DFT results

Calculations on monoclinic Ga3AlN2As2(0 1 0) surface [Cm] (slab thickness = 8.9 Å) with r2SCAN+SOC yield an electron affinity of 4.30 eV.